Simulation summary

With DFT (r2SCAN), we obtain for H replacing O (H_O) in baddeleyite-type hafnium oxide (threefold O site, charge -1, H relaxed off the site) a closest H···O contact distance among O atoms adjacent to H or to its site before relaxation of 2.45 angstrom, a radial force constant for the shortest H–O contact (counting O atoms neighbouring H or its unrelaxed site) of 1.7 eV/Å², a 2nd shortest H–O distance, counting neighbors of H and of its unrelaxed position of 2.51 angstrom, a spring constant for stretching between hydrogen and the 2nd closest oxygen atom adjacent to it or to its initial position of 1.2 eV/Å², a d(H–O) for the 3rd closest O neighboring H or its starting site of 2.55 angstrom and a longitudinal spring constant between hydrogen and its 3rd nearest oxygen atom among the neighbors of its relaxed and initial positions of 1.4 eV/Å².